[DFT (LDA)] a (100) superlattice of rutile TiO2 and HfO2, 7 and 1 cation planes in turn, stress-free, space group P2/m, the ideal rutile cell's axes (remark: not checked against measurements; the rutile cell can't hold a distortion that may lower it; functionals disagree on whether it's polar; undoped rutile TiO2 comes out much too soft): ionic polarisation using formal charges = 0.0 μC/cm²